DFT results

Compound, Symmetry, Method, Remark, Formation energy from the elements [eV atom⁻¹]
Hf₂Ta₃O₁₀, C2/m, DFT (PBE), doubtful: it includes the strain energy of another functional's geometry, -2.72